Simulation summary

* C8H16N4S2 (P-1, No. 2): r²SCAN+rVV10 volume 9.1 Å³/atom
* SrPd6Ga12 (R-3m): r2SCAN formation energy -0.51 eV/atom